DFT results

1. bare, unpassivated (001) surface of the monoclinic polymorph of HfO2, Cl atom (bonded to Ta, and to 2 Hf of the surface) of intact adsorbed TaCl5, adsorbate coverage of 0.95 per nm²: PBEsol ΔSCF on r2SCAN+rVV10 geometries (remark: its lab check passed, but had no case like this; the surface is metastable, as it has a lower form; at best metastable, as a reacted form is lower) Cl 2p3/2 binding energy (referenced to the vacuum level of the adsorbate-free surface, calibrated to one measured line) 205.07 eV